First-principles data

Q: What does r²SCAN give for a Zn atom (bonded to 4 O; 3.89 Å from the defect) at interstitial H (charge -1; as a hydroxyl; nearest metals Zn at 2.5 Å, Ga at 2.7 Å, In at 2.9 Å, Ga at 3.3 Å and Ga at 3.6 Å) in amorphous InGaZnO4 of low density (5.24 g/cm³) (remark: such values missed their lab check; a learned potential made the glass; metals trap two of the electrons, and in HSE06 such forms are almost never as stable as charge +1; includes a lasting rearrangement of the glass)?
A: The ⁶⁷Zn quadrupolar coupling constant C_Q is -20.6 MHz and the asymmetry parameter of the nuclear quadrupole interaction is 0.64.